Compound & Symmetry & Case & Theory & Result \\
\hline
CoNiCu & P3m1 & -1.5% biaxial strain parallel to (101̄0) & PET-OMat-S (machine-learned potential) & elastic strain energy 4.937 meV per atom; average in-plane stress (tensile positive) -4.847 GPa \\
FeCo₂Ni & P4/mmm & - & DFT-LDA & density of states within about 0.2 eV of the Fermi energy 0.942 states/eV per atom; average Fermi velocity 3.211 10⁵ m/s; spin polarisation of the electronic states near the Fermi level -55.21 %; maximum atom-resolved spin moment 2.557 μ_B \\